Simulation summary

With r²SCAN, we obtain for Ca3N2 in C2/m a Ca root mean square displacement (1D RMSD) at 0 K of 0.051 Å and a N root mean square displacement (1D RMSD) at 0 K of 0.064 Å.